First-principles data

Compound	System	Method	Remark	Result
single platinum atom substituted into the tungsten lattice 3.1 Å beneath the (100) face	-	RPBE on rescaled rev-vdW-DF2 geometries	the same calculation in rev-vdW-DF2 missed its lab check on pure metals	reaction energy ΔE for host + Pt(s) → Pt-substituted host + W(s) 1.05 eV; segregation energy relative to the equivalent site 4.6 Å below the surface (negative if this site is favored) 0.27 eV
substitutional Rh at the Co site 0.7 Å below the Si-terminated CoSi2(111) surface	-	BEEF-vdW on rescaled rev-vdW-DF2 geometries	the same calculation in rev-vdW-DF2 missed its lab check on pure metals; the thin clean slab is slightly more stable with its upper planes slid	Rh-for-Co substitutional energy E_subst (reference states: pure solid Rh, pure ferromagnetic solid Co) -0.32 eV; segregation energy relative to the equivalent site 3.8 Å below the surface (negative if this site is favored) -0.38 eV
substitutional C on the Si site 2.8 Å below the Si/Ti-terminated C54-TiSi2(131) surface	unit cell with a < b < c, C leaves the site during geometry optimization	BEEF-vdW on rescaled rev-vdW-DF2 geometries	the same calculation in rev-vdW-DF2 missed its lab check on pure metals	substitution energy E_subst with CH4 gas minus 2 H2 as the C source and solid Si as the Si sink 3.88 eV; segregation energy relative to the equivalent site 4.6 Å below the surface (negative if this site is favored) -0.34 eV
substitutional In at the Al site 2.2 Å below the Al/Rh-terminated RhAl(110) surface	-	rev-vdW-DF2	this method missed its lab check on pure metals	formation energy of substitutional In at the Al site relative to InH3(g) − 3/2 H2(g) and Al(s) -0.14 eV; segregation energy relative to the equivalent site 4.3 Å below the surface (negative if this site is favored) -0.02 eV
In in place of one Al atom 2.1 Å below the Al/Ni-terminated NiAl(110) surface	-	BEEF-vdW on rescaled rev-vdW-DF2 geometries	the same calculation in rev-vdW-DF2 missed its lab check on pure metals	formation energy of substitutional In at the Al site relative to InH3(g) − 3/2 H2(g) and Al(s) -0.33 eV; segregation energy relative to the equivalent site 4.2 Å below the surface (negative if this site is favored) 0.06 eV
N in place of one Co atom 3.0 Å below the Co/Si-terminated CoSi(100) surface	N relaxes off the site	rev-vdW-DF2	this method missed its lab check on pure metals; the clean slab may be magnetic	formation energy of substitutional N on the Co site relative to NH3(g) − 3/2 H2(g) and ferromagnetic Co(s) 3.39 eV
Zn substituting for one Nb atom in the first layer of the Nb(110) surface	-	RPBE on rescaled rev-vdW-DF2 geometries	the same calculation in rev-vdW-DF2 missed its lab check on pure metals	reaction energy ΔE for host + Zn(s) → Zn-substituted host + Nb(s) -0.46 eV; segregation energy relative to the equivalent site 4.6 Å below the surface (negative if this site is favored) -0.51 eV
As in place of one Si atom 5.1 Å below the Si/Ti-terminated Ti5Si3(0001) surface	-	RPBE on rescaled rev-vdW-DF2 geometries	the same calculation in rev-vdW-DF2 missed its lab check on pure metals	formation energy of substitutional As at the Si site relative to AsH3(g) − 3/2 H2(g) and Si(s) -0.68 eV
Sc_Al antisite 4.9 Å below the Al/Sc-terminated Al3Sc(111) surface	-	r2SCAN+rVV10 on rescaled rev-vdW-DF2 geometries	the same calculation in rev-vdW-DF2 missed its lab check on pure metals	reaction energy ΔE for host + Sc(s) → Sc-substituted host + Al(s) 0.83 eV
single silicon atom substituted into the copper lattice 2.1 Å beneath the (111) face	-	RPBE on rescaled rev-vdW-DF2 geometries	the same calculation in rev-vdW-DF2 missed its lab check on pure metals	reaction energy ΔE for host + Si(s) → Si-substituted host + Cu(s) -0.16 eV; segregation energy relative to the equivalent site 4.1 Å below the surface (negative if this site is favored) 0.08 eV
δ-Ni2Si(100) slab with one atom of its terminating Ni plane replaced by Ga	unit cell with b < a < c	RPBE on rescaled rev-vdW-DF2 geometries	the same calculation in rev-vdW-DF2 missed its lab check on pure metals; the clean slab may be magnetic	formation energy of substitutional Ga on the Ni site relative to GaH3(g) − 3/2 H2(g) and ferromagnetic Ni(s) -1.34 eV
As in place of one Rh atom in the top plane of the stepped Rh(211) surface	-	r2SCAN+rVV10 on rescaled rev-vdW-DF2 geometries	the same calculation in rev-vdW-DF2 missed its lab check on pure metals; the slab may have a lower magnetic state	formation energy of substitutional As at the Rh site relative to AsH3(g) − 3/2 H2(g) and Rh(s) -3.17 eV; segregation energy relative to the equivalent site 4.5 Å below the surface (negative if this site is favored) -2.54 eV